Computed values

Q: What does DFT (r2SCAN) give for the (100) surface of Co2B (I4/mcm) (7.4 Å film)?
A: The average DOS within approximately ±0.2 eV of the Fermi level is 0.719 states/eV per atom, the spin polarization near E_F is -70.39 % and the largest on-site spin moment is 1.749 Bohr magnetons.

Task: estimate the DFT (PBEsol) result for the Ag-Cu compound Ag5Cu4 (P-3m1).
Answer: cell volume per atom 14.5 Å³ per atom

Task: estimate the HSEsol result for the Sc-Cu compound ScCu5 (P6/mmm).
Answer: compression modulus 124 GPa

Q: What does HISS give for Hf2TiPd2Ni2Sb4 (P1)?
A: The average DOS within approximately ±0.4 eV of the Fermi level is 0.219 states/eV per atom.

Task: estimate the DFT (PBEsol) result for the Ti-Ta-Co-Ni compound TiTaCo4Ni2 (Pmm2).
Answer: lattice parameter along the a axis 3.580 Å, b-axis lattice constant 3.618 Å, lattice constant c 7.059 Å, density ρ 10.57 g/cc, mean distance to the closest neighbouring atom 2.498 Å and mean interatomic distance between tantalum and its 12 nearest neighbouring atoms 2.541 Å

Task: estimate the hybrid DFT (HSE06) result for Ca substituting for La in LaYPt2 (Amm2) (1 in 6).
Answer: average DOS within approximately ±0.4 eV of the Fermi level 0.537 states/eV per atom

Q: What does BEEF-vdW give for the (101) surface of Zr6C2N (P42/mnm) (9.5 Å film) (remark: doubtful: it includes the strain energy of another functional's geometry)?
A: The E_surf is 2.33 J/m^2.

Q: What does r2SCAN-L give for bismuth yttrium indium oxide (Bi2YInO6) (Pc)?
A: The E_onset (α = 10 μm⁻¹) is 3.499 eV, the spectral reflectance at 589 nm is 18.50 %, the index of refraction n for 589 nm light is 2.510, the extinction coefficient at 589 nm is 0.000, the index of refraction n for 193 nm light is 2.052 and the extinction coefficient at 193 nm is 1.538.

Task: estimate the mBJ result for a neutral vacancy on the Mg sublattice in GeMg2Se4 (I-42m) (35-site supercell).
Answer: M_tot per cell 2 Bohr magnetons and largest on-site spin moment 0.304 Bohr magnetons

Task: estimate the HSEsol result for the (100) surface of IrPt3 (P4/nmm) (5.5 Å film).
Answer: calculated energy gap 0.00 eV

Q: What does vdW-DF-C09 give for O8Si3Ti (P3m1)?
A: The calculated energy gap is 4.32 eV.

Q: What does DFT (PBEsol) give for cobalt rhodium fluoride (CoRhF6) (R-3)?
A: The average DOS within approximately ±0.2 eV of the Fermi level is 0.660 states/eV per atom, the spin polarization near E_F is -89.75 %, the G_VRH is 35.14 GPa, the polycrystalline Young's modulus (Hill) is 82.36 GPa, the elastic stiffness constant C11 is 77.60 GPa and the elastic stiffness constant C12 is -1.74 GPa.

As measured, O2Ti (P42/mnm) has a band gap of 3.0 eV (rutile, direct).
Task: estimate the r2SCAN+rVV10 result for rutile (O2Ti).
Answer: calculated energy gap 2.17 eV

Task: estimate the HSE12s+SOC result for the Ta-Ru-Al compound Ta3Ru2Al (P4/mmm).
Answer: calculated energy gap 0.00 eV

Task: estimate the DFT (PBEsol) result for the (010) surface of Pd2Ni3GeSi3 (Amm2) (16.1 Å film).
Answer: workfunction 4.83 eV

Task: estimate the hybrid DFT (HSE06) result for Sn substituting for Sb in HfTiSb (P4/nmm) (1 in 8) (remark: doubtful: it includes the strain energy of another functional's geometry).
Answer: ΔE_sub 0.51 eV

Task: estimate the PET-MAD-S 1.6 (machine-learned potential) result for a substitutional Sn impurity at the Ge site in Ge3HfPRh6 (P-6m2) (sublattice concentration 1/9).
Answer: ΔE_sub 0.69 eV

Task: estimate the DFT (r2SCAN) result for a (100) slab of sodium magnesium antimonide (NaMgSb) (P4/nmm) (11.5 Å thick).
Answer: E_surf 0.55 J/m^2

Task: estimate the r2SCAN+rVV10 result for a substitutional Fe impurity at the vanadium site in α-Cu3O8V2 (sublattice concentration 1/4).
Answer: ΔE_sub 5.84 eV

Task: estimate the r2SCAN+SOC result for a substitutional Ag impurity at the Nb site in Nb-Au compound NbAu2 (P6/mmm) (sublattice concentration 1/9) (remark: doubtful).
Answer: ΔE_sub 1.31 eV

Q: What does hybrid DFT (HSE06) give for a neutral vacancy on the Na sublattice in Rb-Na-Mg-Bi compound RbNaMg2Bi2 (P4mm) (24-site supercell)?
A: The calculated max. energy gap near E_F is 0.564 eV, the calculated E_gap (HOMO-LUMO) is 0.000 eV and the largest on-site spin moment is 0.102 Bohr magnetons.

Q: What does DFT (PBEsol) give for the (11-20) surface of LaRu (P63/mmc) (7.3 Å film)?
A: The workfunction is 3.26 eV.

Task: estimate the DFT (r2SCAN) result for CaF2-type N2U(111) (18.1 Å thick).
Answer: E_surf 1.20 J/m^2

Q: What does DFT (PBEsol) give for a (001) slab of Mn-Pd-Au compound Mn2Pd3Au6 (C2/m) (9.8 Å thick)?
A: The average DOS within approximately ±0.2 eV of the Fermi level is 0.401 states/eV per atom, the spin polarization near E_F is -13.94 % and the largest on-site spin moment is 3.944 Bohr magnetons.

Q: What does vdW-DF3-opt2 give for a (100) slab of Ca-Pd-Sn compound CaPd2Sn (about 8 Å thick, orientation given in the ordered crystal's axes, with lead in place of the outermost tin)?
A: The calculated energy gap is 0.00 eV.

Q: What does DFT (PBEsol) give for LaOs2B2 (Fddd)?
A: The average DOS within approximately ±0.4 eV of the Fermi level is 0.447 states/eV per atom.

Task: estimate the DFT (PBEsol) result for iron cobalt boride (FeCo3B4) (Pm).
Answer: average DOS within approximately ±0.4 eV of the Fermi level 0.658 states/eV per atom, spin polarization near E_F -27.19 % and largest on-site spin moment 0.810 Bohr magnetons

Task: estimate the DFT (LDA) result for a (11-20) slab of nickel cobalt germanide (NiCo2Ge2) (P-6m2) (7.7 Å thick) (remark: not the ground state; doubtful: it includes the strain energy of another functional's geometry).
Answer: E_surf 1.83 J/m^2

Q: What does PET-MAD-S 1.6 (machine-learned potential) give for the Ta-V-W-Mo compound TaVWMo (Cmmm)?
A: The cell volume per atom is 15.7 Å³ per atom.

Task: estimate the DFT (LDA) result for the (101) surface of Ni2TlSe2 (I4/mmm) (3.7 Å film) (remark: doubtful: it includes the strain energy of another functional's geometry).
Answer: E_surf 0.75 J/m^2

Task: estimate the r2SCAN+rVV10+SOC result for a neutral vacancy on the S sublattice (2-fold site) in GePtS2Se (C2/m) (30-atom cell, chemical potentials of the pure elements) (remark: doubtful: it includes the strain energy of another functional's geometry).
Answer: defect formation energy 2.27 eV

Q: What does optB88-vdW give for a (001) slab of calcium silver phosphide (CaAg4P2) (P4_2/mnm) (10.2 Å thick) (remark: doubtful: it includes the strain energy of another functional's geometry)?
A: The E_surf is 0.99 J/m^2.